sapphire (Al2O3), Si substituting for Al adjacent to C substituting for Al, charge state -1, C1 symmetry by HSE06 at r2SCAN's lattice → mean distance from C to 2 O neighbours (for the defect's C) 1.416 Å, mean distance from Si to 3 O neighbours (for the defect's Si) 1.614 Å